r2SCAN predicts that PdCu4Sb in F-43m (at 4 GPa) has a density of states within about 0.2 eV of the Fermi level of 0.376 states/eV per atom.
r2SCAN gives Fe5Ni in P4/mmm, tetragonal (+3% uniaxial deformation along [001]) (remark: not the ground state) a density of states within about 0.2 eV of the Fermi level of 0.640 states/eV per atom, a spin polarisation near the Fermi level of -58.23 %, a largest spin moment on one atom of 2.897 μB, an energy relative to the unstrained cell of 6.158 meV/atom and a uniaxial stress, positive in tension of 6.141 GPa.